First-principles data

Compound  Symmetry  Case  Method  Remark  Result
ordered Ta0.5Nb0.5STe  P-6m2, No. 187  neutral Te monovacancy, 24-atom cell  DFT-PBE  doubtful  density of states within about 0.4 eV of the Fermi energy 0.678 states/eV per atom
SbAs (11-20) surface  R3m, No. 160  4.0 Å film  DFT-PBE  doubtful: it includes the strain energy of another functional's geometry  specific surface energy 0.21 J/m2